Computed values

Task: estimate the r2SCAN+rVV10 result for the reaction N2H4 → NH2* + NH2* (dissociative adsorption) on pristine Al(111) surface (1.10 nm² cell).
Answer: zero-point correction to the adsorption energy before reaction 0.07 eV and zero-point correction to the reaction energy (from the separated reactants to the product) -0.15 eV

Task: estimate the r2SCAN+rVV10 result for the reaction O-H* + Ta(NtBu)(NEtMe)3 → O-Ta(NtBu)(NEtMe)2* + HNEtMe (first ligand exchange) on α-cristobalite SiO2(101) with 4.9 single silanols per nm² (1.63 nm² cell).
Answer: zero-point correction to the adsorption energy before reaction 0.00 eV and zero-point correction to the reaction energy (from the separated reactants to the separated products) 0.04 eV